* TiSnTe₄ in Cmc2₁: r2SCAN+rVV10 a-axis lattice thermal conductivity at room temperature (r2SCAN, phonon BTE) 3.77 W m-1 K-1, κph(300 K) parallel to b from the Peierls–Boltzmann equation at the r²SCAN level 0.61 W m-1 K-1, lattice thermal conductivity along [001] at room temperature obtained by solving the BTE with r2SCAN force constants 1.23 W m-1 K-1, phonon mean-free-path at a normalised accumulated thermal conductivity of 0.5 at room temperature (Peierls–Boltzmann equation, r²SCAN) 24.9 nm, r2SCAN-BTE orientationally averaged lattice thermal conductivity at room temperature in the isotopically pure limit 1.89 W m-1 K-1, r2SCAN BTE 4ph share of heat-carrying phonon scattering at room temperature 8.7 %
* BaMnTeO6 in P312: r²SCAN (remark: without scattering by spins) a-axis lattice thermal conductivity at room temperature (r2SCAN, phonon BTE) 9.78 W m-1 K-1, κph(300 K) parallel to b from the Peierls–Boltzmann equation at the r²SCAN level 9.78 W m-1 K-1, lattice thermal conductivity along [001] at room temperature obtained by solving the BTE with r2SCAN force constants 4.84 W m-1 K-1, r2SCAN-BTE orientationally averaged lattice thermal conductivity at room temperature in the isotopically pure limit 8.23 W m-1 K-1, lattice thermal conductivity along the most conductive direction at room temperature (BTE, r2SCAN) 9.78 W m-1 K-1
* scheelite-type HfGeO₄: r²SCAN a-axis lattice thermal conductivity at room temperature (r2SCAN, phonon BTE) 13.82 W m-1 K-1, κph(300 K) parallel to b from the Peierls–Boltzmann equation at the r²SCAN level 13.82 W m-1 K-1, lattice thermal conductivity along [001] at room temperature obtained by solving the BTE with r2SCAN force constants 9.71 W m-1 K-1, phonon mean-free-path at a normalised accumulated thermal conductivity of 0.5 at room temperature (Peierls–Boltzmann equation, r²SCAN) 56.9 nm, r2SCAN-BTE orientationally averaged lattice thermal conductivity at room temperature in the isotopically pure limit 12.57 W m-1 K-1, r2SCAN BTE 4ph share of heat-carrying phonon scattering at room temperature 2.0 %
* KScO2 in R-3m: r²SCAN a-axis lattice thermal conductivity at room temperature (r2SCAN, phonon BTE) 11.31 W m-1 K-1, κph(300 K) parallel to b from the Peierls–Boltzmann equation at the r²SCAN level 11.31 W m-1 K-1, lattice thermal conductivity along [001] at room temperature obtained by solving the BTE with r2SCAN force constants 7.17 W m-1 K-1, phonon mean-free-path at a normalised accumulated thermal conductivity of 0.5 at room temperature (Peierls–Boltzmann equation, r²SCAN) 15.8 nm, r2SCAN-BTE orientationally averaged lattice thermal conductivity at room temperature in the isotopically pure limit 10.00 W m-1 K-1, r2SCAN BTE 4ph share of heat-carrying phonon scattering at room temperature 7.2 %
* ordered Mg₀.₈Cd₀.₂Te in P3m1: r²SCAN a-axis lattice thermal conductivity at room temperature (r2SCAN, phonon BTE) 7.73 W m-1 K-1, κph(300 K) parallel to b from the Peierls–Boltzmann equation at the r²SCAN level 7.73 W m-1 K-1, lattice thermal conductivity along [001] at room temperature obtained by solving the BTE with r2SCAN force constants 4.41 W m-1 K-1, phonon mean-free-path at a normalised accumulated thermal conductivity of 0.5 at room temperature (Peierls–Boltzmann equation, r²SCAN) 78.7 nm, r2SCAN-BTE orientationally averaged lattice thermal conductivity at room temperature in the isotopically pure limit 6.89 W m-1 K-1, r2SCAN BTE 4ph share of heat-carrying phonon scattering at room temperature 18.3 %
* Lu₂Mo₄O₁₅ in P2₁/c: r²SCAN a-axis lattice thermal conductivity at room temperature (r2SCAN, phonon BTE) 1.30 W m-1 K-1, κph(300 K) parallel to b from the Peierls–Boltzmann equation at the r²SCAN level 1.37 W m-1 K-1, lattice thermal conductivity along [001] at room temperature obtained by solving the BTE with r2SCAN force constants 1.03 W m-1 K-1, phonon mean-free-path at a normalised accumulated thermal conductivity of 0.5 at room temperature (Peierls–Boltzmann equation, r²SCAN) 14.6 nm, r2SCAN-BTE orientationally averaged lattice thermal conductivity at room temperature in the isotopically pure limit 1.23 W m-1 K-1, r2SCAN BTE 4ph share of heat-carrying phonon scattering at room temperature 31.3 %
* Sr₃SiO in Pnma: r2SCAN+rVV10 a-axis lattice thermal conductivity at room temperature (r2SCAN, phonon BTE) 2.77 W m-1 K-1, κph(300 K) parallel to b from the Peierls–Boltzmann equation at the r²SCAN level 2.72 W m-1 K-1, lattice thermal conductivity along [001] at room temperature obtained by solving the BTE with r2SCAN force constants 2.87 W m-1 K-1, phonon mean-free-path at a normalised accumulated thermal conductivity of 0.5 at room temperature (Peierls–Boltzmann equation, r²SCAN) 7.4 nm, r2SCAN-BTE orientationally averaged lattice thermal conductivity at room temperature in the isotopically pure limit 2.81 W m-1 K-1, r2SCAN BTE 4ph share of heat-carrying phonon scattering at room temperature 14.6 %
* La₂GaN₃ in C2/c: r2SCAN+rVV10 a-axis lattice thermal conductivity at room temperature (r2SCAN, phonon BTE) 3.14 W m-1 K-1, κph(300 K) parallel to b from the Peierls–Boltzmann equation at the r²SCAN level 3.15 W m-1 K-1, lattice thermal conductivity along [001] at room temperature obtained by solving the BTE with r2SCAN force constants 3.35 W m-1 K-1, phonon mean-free-path at a normalised accumulated thermal conductivity of 0.5 at room temperature (Peierls–Boltzmann equation, r²SCAN) 38.9 nm, r2SCAN-BTE orientationally averaged lattice thermal conductivity at room temperature in the isotopically pure limit 3.21 W m-1 K-1, r2SCAN BTE 4ph share of heat-carrying phonon scattering at room temperature 7.4 %